crystal; space group; functional; remark; result
PbSSe2Sn3Te; Pmm2; PET-OMat-S (machine-learned potential); -; average volume per atom 29.3 Å^3/atom
calcium iridium platinum oxide CaIrPtO6; P312; PET-OMat-S (machine-learned potential); without LO-TO splitting; highest-frequency Γ mode without LO–TO splitting 641 cm^-1
Ti4CoAg intermetallic; P4/mmm; SevenNet-l3i5 (machine-learned potential); -; average volume per atom 15.9 Å^3/atom
SnSi3S4Te4; P1; HSE06+D3(BJ); -; "hole eff. mass (directional harmonic avg.) 1.365 m_0; excess enthalpy over a mechanical mixture of P21/c SiSTe and P21/c SnSTe 1.530 meV atom⁻¹"